First-principles data

| crystal | space group | case | method | remark | result |
|---|---|---|---|---|---|
| gas-phase proton-transfer reaction Mo(NH2)Cl3 + NH3 → Mo(NH2)2Cl2 + HCl | - | - | collision-limit rate theory on r²SCAN-D4//ωB97X-D3(BJ) | the same calculation in ωB97M-V missed its lab check on rates; no saddle was found, and the real rate may be far lower; the pair may be trapped as a complex | decadic logarithm of an upper limit on the reaction rate constant in cm³ per molecule per second at 100 °C in the high-pressure limit -18.0; decadic logarithm of an upper limit on the reaction rate constant in cm³ per molecule per second at 200 °C in the high-pressure limit -16.1; decadic logarithm of an upper limit on the reaction rate constant in cm³ per molecule per second at 300 °C in the high-pressure limit -14.9; decadic logarithm of an upper limit on the reaction rate constant in cm³ per molecule per second at 400 °C in the high-pressure limit -14.0 |
| Ir | Fm-3m | atomic oxygen adsorbed on the (111) surface, stepped (332) slab, no reconstruction, step type: B (close-packed, triangular microfacet), terrace width: 12.5 Å, coverage: 1 O per 8.1 Å of step, site: fcc hollow at step, O–Ir bonds: 2 terrace + 1 step foot | DFT-PBEsol | not checked against measurements; on a coarse k-mesh; may be a saddle | energy above the most favorable binding site at the step 1.20 eV |